Computed values

GaN:Mn (P63mc, [Mn] = 1.2×10²¹ cm⁻³, 2.78% of Ga sites), periodic array of neutral dopants, at the undoped r2SCAN lattice, site symmetry 3m, no spin-orbit coupling / LAK on r2SCAN geometries (remark: not checked against measurements) / band centre of the minority-spin Mn d states in the conduction band above the VBM 4.22 eV / bottom of the minority-spin manganese d level in the conduction band above the valence band edge 3.97 eV / upper band edge of the Mn d level (minority spin) in the CB above the VB edge 4.81 eV / degree of filling of the minority-spin manganese d impurity level lying in the conduction band 0.0 % / Mn projection of the minority-spin Mn d-like band in the CB 76 %